Simulation summary

| Formula | System | Theory | Remark | Thermochemical threshold energy at 0 K [eV] |
|---|---|---|---|---|
| gas-phase dissociative electron attachment e⁻ + IrCp(CNMe) → Ir(CNMe)⁻ + Cp | CNMe: methyl isocyanide | PBE0-D3(BJ)//ωB97X-D3(BJ) | not checked against measurements; a ground state's spin is unsure | 2.35 |
| gas-phase dissociative electron attachment e⁻ + PhPO3H2 → Ph + PO(OH)2⁻ | parent molecule: phenylphosphonic acid | B2GP-PLYP-D3(BJ)//ωB97X-D3(BJ) | not checked against measurements | 2.05 |
| the gas-phase dissociative electron attachment e⁻ + SiMe2Ph → SiMePh⁻ + CH3 | - | r2SCAN-D4//ωB97X-D3(BJ) | not checked against measurements | 1.63 |
| gas-phase dissociative ionization e⁻ + Sb(SiMe3)3 → Sb(SiMe3)2 + SiMe3⁺ + 2 e⁻ | - | PBE0-D3(BJ)//ωB97X-D3(BJ) | not checked against measurements | 8.97 |
| formation of the WClBr⁺/Cl⁻ ion pair in electron collisions with free WCl2Br molecules | - | PBE0-D3(BJ)//ωB97X-D3(BJ) | not checked against measurements | 8.85 |
| the gas-phase dissociative ionization e⁻ + Ir(hfac) → Ir + hfac⁺ (rearranged) + 2 e⁻ | hfac: hexafluoroacetylacetonato | PBE0-D3(BJ)//ωB97X-D3(BJ) | not checked against measurements; includes a large, rough spin-orbit shift | 13.49 |
| the gas-phase dissociative ionization e⁻ + RuCp(allyl)(CO) → RuCp(CO) + allyl⁺ + 2 e⁻ | - | ωB97M-V//ωB97X-D3(BJ) | not checked against measurements | 11.58 |
| loss of F⁻ from IF5 on gas-phase electron attachment to leave neutral IF4 | - | B2GP-PLYP-D3(BJ)//ωB97X-D3(BJ) | not checked against measurements | 0.32 |
| the gas-phase ion-pair formation e⁻ + MgO → Mg⁺ + O⁻ + e⁻ | - | r2SCAN-D4//ωB97X-D3(BJ) | not checked against measurements | 8.50 |
| gas-phase dissociative electron attachment e⁻ + AlCl3(SMe2) → AlCl2(SMe2) + Cl⁻ | - | r2SCAN-D4//ωB97X-D3(BJ) | not checked against measurements | 1.58 |
| the gas-phase dissociative electron attachment e⁻ + SnFCl2 → SnCl2 + F⁻ | - | ωB97M-V//ωB97X-D3(BJ) | not checked against measurements | -0.46 |
| the gas-phase dissociative electron attachment e⁻ + GeMe3(NEtMe) → GeMe2(NEtMe) + CH3⁻ | - | PBE0-D3(BJ)//ωB97X-D3(BJ) | not checked against measurements | 3.23 |
| the gas-phase ion-pair formation e⁻ + Ir(EtCp)(C2H4)2 → Ir(EtCp)(C2H4)⁻ + C2H4⁺ + e⁻ | - | B2GP-PLYP-D3(BJ)//ωB97X-D3(BJ) | not checked against measurements | 11.70 |
| gas-phase dissociative ionization e⁻ + MePO3H2 → CH3P(O)OH⁺ + OH + 2 e⁻ | parent molecule: methylphosphonic acid | B2GP-PLYP-D3(BJ)//ωB97X-D3(BJ) | not checked against measurements | 12.55 |
| H⁺ fragment ion production via e⁻ + CHF2OCH3 → CHF2OCH2 + H⁺ + 2e⁻ in the gas phase | parent molecule: difluoromethyl methyl ether | ωB97M-V//ωB97X-D3(BJ) | - | 17.68 |
| gas-phase dissociative electron attachment e⁻ + SiF3(NMe2) → SiF2(NMe2)⁻ + F | - | CCSD(T)//ωB97X-D3(BJ) | not checked against measurements | 5.27 |